Computed values

When YbZn (space group Pm-3m) (constrained to the YbPt lattice) is calculated with rVV10, the Fermi-surface average of vF is 2.177 10⁵ m/s.